Relaxed structures from a DFT study of these cases:
- the reaction Hf* + CO(g) → Hf(CO)* at a top Hf atom (originally bonded to 6 F) on amorphous HfOF2
- the reaction Hf(CO)* + 4 F* → Hf vacancy + HfF4(CO)(g) at a top Hf atom (originally bonded to 6 F) on amorphous HfOF2
- the reaction Hf* + 4 F* → Hf vacancy + HfF4(g) at a top Hf atom (originally bonded to 6 F) on amorphous HfOF2
- the reaction Hf* + 4 F* + CO(g) → Hf vacancy + HfF4(CO)(g) at a top Hf atom (originally bonded to 6 F) on amorphous HfOF2
- a top Hf atom (originally bonded to 6 F) carrying 1 CO on amorphous HfOF2

They can include metastable forms and reference structures, such as a clean host or a free molecule. Learned potentials proposed many of the starting structures, and made any amorphous part.

A slab (CF52Hf26O27), relaxed in r2SCAN+rVV10 with the first 36 atoms held:
106
Lattice="11.8 0 0 0 11.8 0 0 0 32.5" pbc="T T F"
F 8.302 3.018 6
F 3.425 2.494 6.614
F 1.346 1.052 7.099
F 0.21 4.776 7.08
F 6.943 0.965 7.198
F 10.165 1.207 7.404
F 5.303 10.45 7.397
O 11.278 10.572 7.471
O 2.032 9.123 7.688
Hf 8.49 2.426 7.787
F 11.496 7.227 7.981
Hf 2.991 1.745 8.289
F 5.58 5.36 8.307
F 3.144 11.524 8.331
F 10.253 3.521 8.374
Hf 11.736 0.439 8.486
Hf 0.27 9.194 8.462
Hf 3.799 9.376 8.499
O 4.122 7.472 8.623
O 7.626 3.801 8.783
Hf 11.379 5.32 8.775
F 4.939 1.356 8.904
F 7.758 10.149 8.856
Hf 6.371 11.631 8.862
F 3.465 3.66 9.016
F 1.748 5.72 8.99
F 9.46 5.774 9.131
O 8.056 1.02 9.328
O 1.35 1.747 9.431
Hf 3.831 5.732 9.371
F 10.28 8.85 9.618
Hf 7.201 5.455 9.745
O 7.505 7.398 9.68
O 0.691 10.729 9.743
O 5.174 10.18 9.813
O 10.751 1.074 10.111
F 0.098 4.183 10.308
F 2.782 9.281 10.303
F 11.432 6.586 10.533
Hf 8.421 8.893 10.482
O 5.41 5.477 10.751
F 6.401 0.095 10.892
F 9.17 10.874 11.021
Hf 8.934 1.102 11.121
Hf 0.371 2.322 11.147
F 3.138 6.327 11.184
F 3.422 11.593 11.166
F 9.827 2.873 11.431
F 7.259 2.504 11.507
O 2.21 3.092 11.629
F 8.038 5.056 11.551
F 4.839 8.165 11.676
Hf 1.564 10.493 11.73
O 0.546 8.762 11.828
O 7.043 9.463 11.811
Hf 5.056 10.309 11.87
O 0.923 0.634 12.057
F 4.774 2.58 12.12
O 9.224 8.085 12.197
Hf 11.226 7.31 12.423
Hf 4.864 6.304 12.581
F 7.851 0.684 12.862
O 3.25 9.952 12.924
F 5.324 0.277 13.001
F 10.227 0.696 12.982
O 10.108 5.405 12.98
O 0 2.885 13.076
O 6.752 6.734 13.203
Hf 6.388 2.051 13.325
Hf 3.095 3.065 13.273
F 6.217 4.329 13.341
O 3.599 4.985 13.449
O 0.714 6.014 13.358
Hf 8.249 5.24 13.614
Hf 7.606 8.579 13.586
O 0.624 10.699 13.672
F 8.093 3.114 13.94
O 5.697 9.525 13.894
Hf 0.147 0.933 13.987
O 3.937 7.359 14.081
F 2.146 1.48 14.276
Hf 11.39 4.433 14.298
F 11.027 8.333 14.255
F 8.149 10.45 14.265
F 4.77 2.474 14.531
F 8.685 6.97 14.619
F 1.751 3.975 14.663
Hf 2.316 6.2 14.72
Hf 3.653 9.273 14.76
F 6.734 0.858 15.064
O 1.83 8.176 15.101
F 9.509 4.599 15.221
F 4.501 11.246 15.259
F 11.336 2.514 15.362
Hf 0.428 9.622 15.355
F 7.329 8.786 15.711
Hf 6.407 10.654 15.671
F 11.571 11.681 15.728
F 0.371 5.608 15.784
F 2.234 10.421 15.919
F 4.929 9.11 16.328
F 3.072 5.708 16.39
F 11.04 9.312 16.819
C 8.587 11.347 16.874
F 6.151 11.101 17.502
O 9.333 11.768 17.594

A slab (CF52Hf26O27), relaxed in r2SCAN+rVV10 with the first 36 atoms held:
106
Lattice="11.8 0 0 0 11.8 0 0 0 32.5" pbc="T T F"
F 8.302 3.018 6
F 3.425 2.494 6.614
F 1.346 1.052 7.099
F 0.21 4.776 7.08
F 6.943 0.965 7.198
F 10.165 1.207 7.404
F 5.303 10.45 7.397
O 11.278 10.572 7.471
O 2.032 9.123 7.688
Hf 8.49 2.426 7.787
F 11.496 7.227 7.981
Hf 2.991 1.745 8.289
F 5.58 5.36 8.307
F 3.144 11.524 8.331
F 10.253 3.521 8.374
Hf 11.736 0.439 8.486
Hf 0.27 9.194 8.462
Hf 3.799 9.376 8.499
O 4.122 7.472 8.623
O 7.626 3.801 8.783
Hf 11.379 5.32 8.775
F 4.939 1.356 8.904
F 7.758 10.149 8.856
Hf 6.371 11.631 8.862
F 3.465 3.66 9.016
F 1.748 5.72 8.99
F 9.46 5.774 9.131
O 8.056 1.02 9.328
O 1.35 1.747 9.431
Hf 3.831 5.732 9.371
F 10.28 8.85 9.618
Hf 7.201 5.455 9.745
O 7.505 7.398 9.68
O 0.691 10.729 9.743
O 5.174 10.18 9.813
O 10.751 1.074 10.111
F 0.11 4.169 10.295
F 2.804 9.285 10.323
Hf 8.428 8.899 10.437
F 11.41 6.565 10.549
O 5.391 5.485 10.73
F 6.327 0.136 10.881
F 9.179 10.877 11.004
Hf 8.947 1.102 11.123
Hf 0.371 2.315 11.16
F 3.142 6.329 11.197
F 3.423 11.578 11.195
F 9.832 2.872 11.432
F 7.271 2.462 11.494
O 2.208 3.072 11.645
F 8.005 5.099 11.563
F 4.856 8.166 11.714
O 0.518 8.748 11.833
O 7.033 9.533 11.772
Hf 5.017 10.294 11.833
Hf 1.528 10.461 11.75
O 0.898 0.612 12.061
F 4.741 2.457 12.109
O 9.214 8.134 12.156
Hf 11.198 7.257 12.452
Hf 4.866 6.239 12.581
F 7.833 0.597 12.856
F 10.207 0.671 12.991
O 3.257 9.925 12.956
F 5.352 0.174 13.051
O 11.777 2.87 13.081
F 6.142 4.336 13.15
O 10.05 5.515 13.148
O 6.737 6.787 13.147
Hf 6.383 2.016 13.29
Hf 3.087 3.03 13.29
O 0.726 5.983 13.332
O 3.584 4.949 13.457
Hf 7.594 8.566 13.451
O 0.633 10.681 13.691
Hf 8.088 5.249 13.835
F 8.021 3.079 13.915
Hf 0.13 0.921 14.004
O 5.754 9.435 14.035
O 3.941 7.32 14.095
F 2.143 1.441 14.28
Hf 11.355 4.434 14.306
F 11.025 8.327 14.252
F 4.797 2.454 14.516
F 1.753 3.942 14.679
Hf 2.304 6.153 14.721
F 8.616 7.219 14.665
F 8.107 10.171 14.728
Hf 3.618 9.204 14.763
F 6.741 0.81 15.069
O 1.817 8.146 15.079
F 9.573 4.495 15.286
F 4.431 11.281 15.281
F 11.374 2.457 15.372
Hf 0.408 9.598 15.373
F 7.077 5.231 15.453
Hf 6.29 10.703 15.683
F 11.547 11.635 15.737
F 0.384 5.616 15.769
F 2.227 10.355 15.961
F 3.055 5.726 16.412
F 4.881 9.22 16.429
F 11.031 9.236 16.832
C 7.368 8.6 16.873
F 6.656 11.129 17.491
O 7.695 7.859 17.644

A slab (CF52Hf26O27), relaxed in r2SCAN+rVV10 with the first 36 atoms held:
106
Lattice="11.8 0 0 0 11.8 0 0 0 32.5" pbc="T T F"
F 8.302 3.018 6
F 3.425 2.494 6.614
F 1.346 1.052 7.099
F 0.21 4.776 7.08
F 6.943 0.965 7.198
F 10.165 1.207 7.404
F 5.303 10.45 7.397
O 11.278 10.572 7.471
O 2.032 9.123 7.688
Hf 8.49 2.426 7.787
F 11.496 7.227 7.981
Hf 2.991 1.745 8.289
F 5.58 5.36 8.307
F 3.144 11.524 8.331
F 10.253 3.521 8.374
Hf 11.736 0.439 8.486
Hf 0.27 9.194 8.462
Hf 3.799 9.376 8.499
O 4.122 7.472 8.623
O 7.626 3.801 8.783
Hf 11.379 5.32 8.775
F 4.939 1.356 8.904
F 7.758 10.149 8.856
Hf 6.371 11.631 8.862
F 3.465 3.66 9.016
F 1.748 5.72 8.99
F 9.46 5.774 9.131
O 8.056 1.02 9.328
O 1.35 1.747 9.431
Hf 3.831 5.732 9.371
F 10.28 8.85 9.618
Hf 7.201 5.455 9.745
O 7.505 7.398 9.68
O 0.691 10.729 9.743
O 5.174 10.18 9.813
O 10.751 1.074 10.111
F 0.096 4.179 10.306
F 2.781 9.281 10.302
F 11.433 6.583 10.54
Hf 8.422 8.892 10.484
O 5.411 5.473 10.752
F 6.416 0.087 10.887
F 9.176 10.871 11.022
Hf 8.933 1.096 11.122
Hf 0.367 2.32 11.15
F 3.141 6.328 11.186
F 3.42 11.589 11.177
F 9.829 2.866 11.439
F 7.259 2.496 11.507
F 8.045 5.043 11.545
O 2.209 3.094 11.624
F 4.842 8.158 11.675
Hf 1.555 10.492 11.732
O 0.536 8.765 11.828
O 7.046 9.471 11.815
Hf 5.054 10.307 11.866
O 0.921 0.633 12.058
F 4.774 2.589 12.123
O 9.229 8.085 12.197
Hf 11.228 7.309 12.432
Hf 4.868 6.3 12.582
F 7.854 0.677 12.869
O 3.237 9.925 12.914
F 5.33 0.285 12.973
F 10.231 0.689 12.982
O 10.122 5.393 12.973
O 0.007 2.882 13.081
O 6.766 6.724 13.182
Hf 6.389 2.05 13.325
Hf 3.09 3.065 13.268
F 6.219 4.327 13.347
O 3.597 4.987 13.447
O 0.723 6.016 13.366
Hf 8.264 5.23 13.605
Hf 7.598 8.559 13.583
O 0.645 10.702 13.681
F 8.098 3.108 13.934
O 5.677 9.524 13.875
Hf 0.146 0.922 13.996
O 3.976 7.352 14.114
F 2.148 1.479 14.277
Hf 11.403 4.428 14.304
F 11.029 8.34 14.267
F 8.095 10.447 14.359
F 4.766 2.473 14.535
F 8.709 6.956 14.6
F 1.762 3.974 14.67
Hf 2.327 6.202 14.726
Hf 3.658 9.282 14.739
F 6.711 0.86 15.062
O 1.845 8.18 15.078
F 4.439 11.265 15.139
F 9.52 4.589 15.216
F 11.361 2.514 15.371
Hf 0.437 9.615 15.378
F 7.19 8.653 15.618
Hf 6.393 10.647 15.653
F 11.577 11.662 15.738
F 0.385 5.608 15.789
F 2.249 10.4 15.954
F 3.075 5.709 16.402
F 4.924 9.304 16.427
F 11.188 9.242 16.917
F 7.579 10.802 17.129
C 5.244 0.223 17.5
O 4.742 0.837 18.291

A slab (CF52Hf26O27), relaxed in r2SCAN+rVV10 with the first 36 atoms held:
106
Lattice="11.8 0 0 0 11.8 0 0 0 32.5" pbc="T T F"
F 8.302 3.018 6
F 3.425 2.494 6.614
F 1.346 1.052 7.099
F 0.21 4.776 7.08
F 6.943 0.965 7.198
F 10.165 1.207 7.404
F 5.303 10.45 7.397
O 11.278 10.572 7.471
O 2.032 9.123 7.688
Hf 8.49 2.426 7.787
F 11.496 7.227 7.981
Hf 2.991 1.745 8.289
F 5.58 5.36 8.307
F 3.144 11.524 8.331
F 10.253 3.521 8.374
Hf 11.736 0.439 8.486
Hf 0.27 9.194 8.462
Hf 3.799 9.376 8.499
O 4.122 7.472 8.623
O 7.626 3.801 8.783
Hf 11.379 5.32 8.775
F 4.939 1.356 8.904
F 7.758 10.149 8.856
Hf 6.371 11.631 8.862
F 3.465 3.66 9.016
F 1.748 5.72 8.99
F 9.46 5.774 9.131
O 8.056 1.02 9.328
O 1.35 1.747 9.431
Hf 3.831 5.732 9.371
F 10.28 8.85 9.618
Hf 7.201 5.455 9.745
O 7.505 7.398 9.68
O 0.691 10.729 9.743
O 5.174 10.18 9.813
O 10.751 1.074 10.111
F 0.077 4.183 10.308
F 2.787 9.269 10.308
F 11.423 6.574 10.543
Hf 8.426 8.891 10.466
O 5.397 5.486 10.731
F 6.337 0.124 10.905
F 9.163 10.886 11.026
Hf 8.939 1.106 11.132
Hf 0.369 2.329 11.142
F 3.153 6.346 11.19
F 3.409 11.556 11.175
F 7.256 2.481 11.454
F 9.848 2.862 11.462
O 2.205 3.133 11.569
F 8.019 5.095 11.559
F 4.844 8.181 11.745
Hf 1.526 10.465 11.71
O 0.541 8.735 11.818
O 7.045 9.485 11.803
Hf 5.07 10.325 11.854
O 0.919 0.63 12.037
F 4.704 2.54 12.048
O 9.238 8.122 12.175
Hf 11.218 7.254 12.452
Hf 4.886 6.249 12.572
F 7.779 0.649 12.866
F 5.21 0.282 13.041
F 10.199 0.717 13.011
O 3.253 9.939 12.951
O 0.068 2.882 13.08
F 6.146 4.32 13.116
O 10.126 5.435 13.079
Hf 6.323 2.078 13.241
Hf 3.038 3.078 13.239
O 6.748 6.771 13.165
O 3.576 4.988 13.447
O 0.774 6.02 13.362
Hf 7.636 8.525 13.531
O 0.584 10.687 13.629
Hf 8.14 5.219 13.795
F 8.011 3.047 13.903
Hf 0.163 0.93 13.972
O 5.749 9.664 13.953
F 2.18 1.444 14.245
O 4.034 7.327 14.15
Hf 11.404 4.444 14.301
F 11.113 8.322 14.27
F 8.362 10.352 14.339
F 4.742 2.528 14.471
F 8.782 7.083 14.54
F 1.781 3.959 14.709
Hf 3.739 9.232 14.679
Hf 2.343 6.181 14.757
F 6.552 0.829 15.058
O 1.926 8.184 15.138
F 11.369 2.45 15.347
F 9.613 4.473 15.255
Hf 0.509 9.627 15.324
F 7.123 5.156 15.405
F 7.23 8.706 15.691
F 2.364 10.515 15.695
Hf 6.778 10.689 15.671
F 11.697 11.676 15.742
F 0.417 5.639 15.781
F 4.812 10.292 16.158
F 3.086 5.714 16.44
C 8.783 0.309 16.536
F 11.172 9.346 16.829
O 9.406 1.016 17.139
F 6.899 10.723 17.559
